Simulation summary

1. amorphous InGaZnO4 of low density (4.75 g/cm³), O atom (bonded to 1 In and 2 Ga at 1.84 to 2.09 Å), defect-free, quenched sample 7: r2SCAN (remark: such values missed their lab check; a learned potential made the glass) quadrupole coupling C_Q of ¹⁷O 4.35 MHz, field-gradient asymmetry η 0.13